DFT results

DFT-HSE06 run on Sn4Ir4Sr3 in I-42m, No. 121, neutral Sn vacancy, 33-atom supercell finished: density of states within about 0.4 eV of the Fermi level = 0.429 states/eV per atom
DFT-PBEsol run on Ga4Al2PBi5 in R3 finished: density of states within about 0.4 eV of the Fermi level = 0.104 states/eV per atom
DFT-r2SCAN run on V3Si in C2, Zn substituting for Si, 1 in 8 finished: density of states within about 0.4 eV of the Fermi level = 0.889 states/eV per atom
rev-vdW-DF2 run on Bi4RhLa2 in P-4m2, No. 115, Pb atom occupying a Bi lattice site (site 2 of 3), 1/16 substitution finished: density of states within about 0.4 eV of the Fermi level = 0.727 states/eV per atom
DFT-PBEsol run on Al2CoIr2MnTi2 in P-4m2, No. 115, neutral Co on the Mn site, 32-atom supercell finished: density of states within about 0.4 eV of the Fermi level = 0.360 states/eV per atom, spin polarisation near the Fermi level = 28.92 %, net spin moment of the cell = 2.039 μB, largest spin moment on one atom = 0.669 μB
DFT-HSE06 run on AuIr3Y4 in P4/mmm, No. 123, Ta atom occupying an Y lattice site (13-fold site), 12.5% Ta doping finished: density of states within about 0.4 eV of the Fermi level = 0.465 states/eV per atom
MS-PBEl run on Cu10MgSr in Pmmm, No. 47, neutral Cu self-interstitial, 24-atom supercell finished: density of states within about 0.4 eV of the Fermi level = 0.332 states/eV per atom
AM05 run on BaYB12 in P4/mmm, O substituting for B (site 1 of 3), 1 in 24 finished: density of states within about 0.4 eV of the Fermi level = 0.077 states/eV per atom
BEEF-vdW run on AuSb in Pnma, No. 62 finished: density of states within about 0.4 eV of the Fermi level = 0.373 states/eV per atom
DFT-PBEsol run on Ni6Pt6TiHf3 in Fmm2, No. 42 (remark: doubtful: the average over energy may be far from the value at the Fermi level itself, and can even change the other way) finished: density of states within about 0.4 eV of the Fermi level = 0.409 states/eV per atom
DFT-PBEsol run on Ni2Pt3Fe7 in P2/m, No. 10, Mo atom occupying a Fe lattice site (site 4 of 5), 1/14 substitution finished: density of states within about 0.4 eV of the Fermi level = 0.960 states/eV per atom, spin polarisation near the Fermi level = -32.69 %, net spin moment of the cell = 37.23 μB, largest spin moment on one atom = 2.765 μB
DFT-r2SCAN run on Sn2In2Sr3 in Immm, No. 71 finished: density of states within about 0.4 eV of the Fermi level = 0.307 states/eV per atom
DFT-HSE06 run on Zr6C3N2 in C2/m, neutral C vacancy (site 1 of 2), 33-atom cell finished: density of states within about 0.4 eV of the Fermi level = 0.304 states/eV per atom
DFT-HSE06 run on Al2Ti3Hf in P-3m1, No. 164 finished: density of states within about 0.4 eV of the Fermi level = 0.699 states/eV per atom
HISS run on Ru3RhAl4 in P4/mmm, Cd substituting for Al (next to 4 Rh and 4 Ru), 1 in 16 finished: density of states within about 0.4 eV of the Fermi level = 0.444 states/eV per atom
DFT-r2SCAN run on WFr2OCl5 in I4mm, No. 107 finished: density of states within about 0.4 eV of the Fermi level = 0.297 states/eV per atom
HSE12s run on TiSnPt2Se8 in P-1 finished: density of states within about 0.4 eV of the Fermi level = 0.140 states/eV per atom
DFT-PBEsol run on IrCr3V4 in P4/mmm, No. 123, Zr atom occupying a vanadium lattice site, 1/16 substitution finished: density of states within about 0.4 eV of the Fermi level = 0.647 states/eV per atom
DFT-PBEsol run on Hf2GeSb in R3m, Bi substituting for Sb, 1 in 13 finished: density of states within about 0.4 eV of the Fermi level = 0.515 states/eV per atom
r²SCAN+rVV10 run on ScY2MgC in P4/mmm, No. 123 finished: density of states within about 0.4 eV of the Fermi level = 0.835 states/eV per atom
DFT-r2SCAN run on TiAl3N4 in I4/mmm, Pb substituting for Ti, 20% Pb finished: density of states within about 0.4 eV of the Fermi level = 0.266 states/eV per atom
DFT-PBEsol run on Ru5V3 in Pbam, No. 55, Fe atom occupying a vanadium lattice site (8-fold site), 1/12 substitution finished: density of states within about 0.4 eV of the Fermi level = 0.652 states/eV per atom, spin polarisation near the Fermi level = 3.00 %, net spin moment of the cell = 3.289 μB, largest spin moment on one atom = 2.508 μB
HSE03 run on AgPdSr2 in P2_1/m, No. 11, neutral O interstitial, 32-atom supercell finished: density of states within about 0.4 eV of the Fermi level = 0.390 states/eV per atom
DFT-r2SCAN run on Mo2Nb3 in I4/mmm, No. 139 finished: density of states within about 0.4 eV of the Fermi level = 0.806 states/eV per atom
DFT-PBEsol run on Ni6Fe5Mn in P4/mmm, No. 123, Pt atom occupying a Ni lattice site (site 2 of 3), 16.7% Pt doping finished: density of states within about 0.4 eV of the Fermi level = 0.927 states/eV per atom, spin polarisation near the Fermi level = -14.61 %, net spin moment of the cell = 17.99 μB, largest spin moment on one atom = 2.660 μB
DFT-r2SCAN run on Sn4Ti6Zr in C2/m, No. 12, Sb atom occupying a Sn lattice site (12-fold site), 1/12 substitution finished: density of states within about 0.4 eV of the Fermi level = 0.959 states/eV per atom
BEEF-vdW run on FeCoPt4Ni3 in Cm finished: density of states within about 0.4 eV of the Fermi level = 1.128 states/eV per atom, spin polarisation near the Fermi level = -45.64 %, largest spin moment on one atom = 2.988 μB
SOGGA run on Ge3SiC4 in Pm, neutral C-on-Ge antisite (1-fold site), 32-atom cell finished: density of states within about 0.4 eV of the Fermi level = 0.230 states/eV per atom
vdW-DF-C09 run on GaBa4Ge7 in P-6m2, No. 187 finished: density of states within about 0.4 eV of the Fermi level = 0.534 states/eV per atom
DFT (LDA) run on FeCo in Pm-3m, No. 221, Be atom occupying a Fe lattice site, 1/16 substitution finished: density of states within about 0.4 eV of the Fermi level = 0.971 states/eV per atom, spin polarisation near the Fermi level = -60.29 %, net spin moment of the cell = 65.23 μB, largest spin moment on one atom = 2.582 μB
DFT-PBEsol run on MoSi2-type Ti2Pd in I4/mmm, Rh substituting for Pd, 1 in 9 finished: density of states within about 0.4 eV of the Fermi level = 0.752 states/eV per atom
DFT-HSE06 run on Sn5Se6 in C2/m, No. 12, In atom occupying a Sn lattice site (site 3 of 3), 20% In doping finished: density of states within about 0.4 eV of the Fermi level = 0.290 states/eV per atom